orthorhombic platinum silicide (space group Pnma), -1% biaxial strain parallel to (001) by PBEsol => longest distance from Pt to its first shell of neighbours 2.902 Å, strain normal to the (001) plane 0.990 %
HfPtSe4 (space group P2/m), -3.6% biaxial strain parallel to (100) by PBE+D3(BJ) => longest distance from Pt to its first shell of neighbours 2.584 Å, strain normal to the (100) plane 3.379 %